DFT results

Within HSE06, the (110) surface of Y3Cu2Al (space group P4/mmm) (7.3 Å film) (remark: doubtful: it includes the strain energy of another functional's geometry) is found to have a surface formation energy of 1.19 J/m2.

Ag3I2ClBr6 (space group C2/m) was studied in LDA (remark: doubtful: the gap is so narrow that the bands may be crossed or inverted), where its calculated energy band gap equals 0.14 eV.

Sr4HgPb2 (space group R-3m) was studied in PET-MAD-S 1.6 (machine-learned potential), where its B0 equals 27 GPa.

Within vdW-DF-cx, Ta on the Hf site (TaHf) in HfTe2 (space group P63mc) (substituted fraction x = 1/8) (remark: doubtful: it includes the strain energy of another functional's geometry) is found to have a substitution energy of 1.80 eV.

A sheet of MoTe2 (space group P-6m2) (3 layers) was studied in rVV10, where its calculated energy band gap equals 0.83 eV. As measured, MoTe2 (phase not stated) has an optical gap of 1.1 eV (monolayer, A-exciton energy).

Within r2SCAN+SOC, Ta2W (space group P-3m1) is found to have a N(E) within ~0.2 eV of EF of 0.934 states/eV per atom and a ⟨vF⟩ of 4.434 10⁵ m/s.

Within r2SCAN, Mn on the Co site (MnCo) (site 1 of 2) in tavorite LiCoSO4F (substituted fraction x = 1/4) is found to have a cell parameter a of 5.181 angstrom, a lattice constant b of 5.427 angstrom, a c lattice constant of 7.274 angstrom, an average distance from the dopant site to its 6 nearest neighbors of 2.134 angstrom and a volumetric strain based on volume per atom of 1.905 %.

Within r2SCAN+D3(BJ), a 2D slab of MgPb2I6 (space group C2/m) (2-layer-thick film) is found to have a conduction band minimum below the vacuum level of 3.35 eV.